PBEsol predicts that Cu2SnS3 [Cc] (+1.6% biaxial strain in the (100) plane) has an energy difference ΔE with respect to the unstrained lattice of 4.126 meV/atom and a half-trace of the in-plane stress tensor (compression negative) of 2.225 GPa.
MS2 gives Li2MgPb [Fm-3m] an enthalpy of formation of -0.27 eV atom⁻¹.
PBEsol predicts that TiNbC2 [R-3m] has an average volume per atom of 10.5 Å³ per atom.
PBEsol0 predicts that SnSiO<sub>3</sub> [P2/c, No. 13] has a calculated E<sub>g</sub> of 4.07 eV.
LDA gives TlSe-type InTlS<sub>2</sub> (remark: without LO-TO splitting) a highest optical phonon frequency at Γ of 336 cm^-1.
PBEsol gives cubic ZrSrO<sub>3</sub> [Pm-3m, No. 221] (at 1.5 GPa) a lowest zone-center optical phonon frequency (negative if imaginary) of -78.08 cm^-1.
PBE+D3(BJ) gives In<sub>4</sub>TeSe<sub>2</sub>S [P3m1, No. 156] a G<sub>VRH</sub> of 14.16 GPa, an E<sub>Hill</sub> of 36.15 GPa, a C<sub>11</sub> of 60.32 GPa, a C<sub>12</sub> of 19.52 GPa and a C<sub>13</sub> of 13.38 GPa.
PBEsol predicts that B1 SiC has a density of states within about 0.2 eV of the Fermi energy of 0.146 states/eV per atom and an energy relative to the P63mc (form 1) phase of 661.0 meV/atom.
PBEsol predicts that In3PAsSb [Cm] (+2.4% biaxial strain in the (100) plane) has an energy difference ΔE with respect to the unstrained lattice of 9.682 meV/atom and a half-trace of the in-plane stress tensor (compression negative) of 2.351 GPa.
LDA gives TiSi<sub>3</sub>C<sub>4</sub> [P3m1, No. 156] a m<sub>e</sub>* of 1.00 m₀.
MS2 gives HfZn<sub>2</sub>SiO<sub>6</sub> [R3, No. 146] a hole effective mass (harmonic mean over directions) of 1.264 m₀.
PBEsol gives ScBiO<sub>3</sub> [R-3c, No. 167] a volumetric mass density of 7.730 g/cc, a mean NN distance of 2.130 Å, a lattice constant a of 5.733 Å, a c-axis lattice parameter of 13.67 Å and an average distance from the Bi site to its 3 nearest neighbors of 2.301 Å.
PBEsol predicts that In2SiGeO7 [Cm] has a lowest zone-center optical phonon frequency (negative if imaginary) of 104.1 cm^-1.
LDA predicts that ordered AlAs<sub>0.5</sub>Sb<sub>0.5</sub> [P-4m2, No. 115] (under biaxial strain of +2% in the (001) plane) has a calculated direct band gap of 0.540 eV.
optB88-vdW gives Li2PdGa [F-43m] a lowest zone-center optical phonon frequency (negative if imaginary) of 138.2 cm^-1.
PET-OMAD-S (machine-learned potential) gives VTa<sub>2</sub>N<sub>3</sub> [P-6, No. 174] (+0.8% [1-100] uniaxial strain) an energy difference ΔE with respect to the unstrained lattice of 0.911 meV/atom and a σ (uniaxial, tension positive) of 3.215 GPa.
r2SCAN predicts that TiTa2NbC4 [Cmmm] has a density of states within about 0.2 eV of the Fermi energy of 0.322 states/eV per atom.
GFN1-xTB (tight binding) predicts that SnTi<sub>3</sub>C<sub>4</sub> [P-43m, No. 215] has a G<sub>VRH</sub> of 38.11 GPa, an E<sub>Hill</sub> of 106.7 GPa, a C<sub>11</sub> of 214.5 GPa, a C<sub>12</sub> of 159.1 GPa and a C<sub>44</sub> of 47.19 GPa.
PBEsol predicts that Nb2S5 [Pmmn] (at 4 GPa) has a volumetric mass density of 3.594 g/cc, a mean NN distance of 2.266 Å and a d<sub>min</sub>(Nb–any atom) of 2.173 Å.
PBEsol predicts that Cu<sub>3</sub>Pd [Pmmm, No. 47] has a density of states within about 0.2 eV of the Fermi energy of 0.313 states/eV per atom and a ⟨v<sub>F</sub>⟩ of 7.753 10⁵ m/s.
GLLB-SC predicts that HfSnTe2Se2 [C2] (+1.5% uniaxial strain along [100]) has a calculated E<sub>g</sub> of 1.12 eV.
PBEsol predicts that AlGa<sub>3</sub>SbPAs<sub>2</sub> [Pm, No. 6] (under biaxial strain of -0.75% in the (001) plane) has a lattice constant a of 5.665 Å, a lattice constant b of 4.018 Å, a c-axis lattice parameter of 8.140 Å, a volumetric mass density of 4.828 g/cc, a mean NN distance of 2.428 Å and a smallest first-neighbour distance of aluminum of 2.391 Å.
PBEsol gives Co5Ge2Si3 [C2/m] (-1.5% biaxial strain in the (001) plane) a magnetization M of 0.19 μB per atom.
PET-OMat-S (machine-learned potential) predicts that CuPt-type In<sub>0.5</sub>Ga<sub>0.5</sub>As (under biaxial strain of +3% in the (0001) plane) has an average volume per atom of 28.0 Å³ per atom.